Simulation summary

crystal  symmetry  system  functional  remark  result
diffusion of the pair of substitutional As and a vacancy on Si sites along the (103)[010] symmetric tilt grain boundary in C11b MoSi2  -  -  RPBE  not checked against measurements  migration barrier (along [010]) 1.55 eV; migration barrier (along [-301]) 2.10 eV; migration barrier in the easiest direction minus the bulk's 0.73 eV; migration barrier in the easiest direction minus the bulk's, plus the segregation energy -0.55 eV
diffusion of the pair of substitutional C and a vacancy on Si sites along the (103)[010] symmetric tilt grain boundary in C11b WSi2  -  -  RPBE  not checked against measurements  migration barrier (along [010]) 2.00 eV; migration barrier (along [-301]) 3.13 eV; migration barrier in the easiest direction minus the bulk's 0.22 eV; migration barrier in the easiest direction minus the bulk's, plus the segregation energy -2.10 eV
Nb4N3  I4/mmm  Ge interstitial migration  optB86b-vdW on r²SCAN geometries  not checked against measurements; a lower path may be missing  migration barrier (within the (001) plane) 4.00 eV; upper bound on the migration barrier (in all three dimensions) 6.06 eV; solution energy at the highest saddle (against bulk Ge) 7.40 eV
NbB2 (niobium diboride)  P6/mmm  W diffusion via vacancies, Nb-site substitutional–vacancy pair, vacancy also on the Nb site  r²SCAN  not checked against measurements; the ideal crystal is unstable in this method; activation energies built on it missed their lab check  migration barrier (within the (001) plane) 5.66 eV; upper bound on the migration barrier (in all three dimensions) 8.26 eV; top of the highest hop in which the guest moves (above the lowest guest-vacancy pair) 5.34 eV